Calculated properties

Calculations on Mg2P2Se6 (R-3) with r²SCAN+rVV10 yield a magnetic moment of 0.0 Bohr magnetons per atom.

Calculations on the thallium indium selenide TlInSe2 (I4/mcm) with HSE06+D3 yield a magnetic moment of 0.0 Bohr magnetons per atom.

With r²SCAN+rVV10, we obtain for Sc3Te4I (Cm) a magnetic moment of 0.0 Bohr magnetons per atom.

With r²SCAN, we obtain for the magnesium rhodium antimonide MgRhSb (Pnma) a magnetic moment of 0.0 Bohr magnetons per atom.

With GGA-PBE, we obtain for rock-salt ZrN a magnetic moment of 0.0 Bohr magnetons per atom.

Calculations on Na2HfPtSb2 (P-4m2) with r²SCAN+rVV10 yield a magnetic moment of 0.0 Bohr magnetons per atom.

Calculations on CeAlSi2 (P-3m1) with r²SCAN (remark: the magnetic order is undecided) yield a magnetic moment of 0.2 Bohr magnetons per atom.

With r²SCAN+rVV10, we obtain for Mg(IO3)2 (P21) a magnetic moment of 0.0 Bohr magnetons per atom.

Calculations on ZrAuGa (P-6m2) with r²SCAN+rVV10 yield a magnetic moment of 0.0 Bohr magnetons per atom.

Calculations on the Ti-Tc-Al compound TiTcAl2 (P4/mmm) with GGA-PBEsol yield a magnetic moment of 0.0 Bohr magnetons per atom.

With r²SCAN, we obtain for the Pd-In-Sn compound PdInSn (F-43m) a magnetic moment of 0.0 Bohr magnetons per atom.

Calculations on ScThAsTe2 (Cmcm) with r²SCAN yield a magnetic moment of 0.0 Bohr magnetons per atom.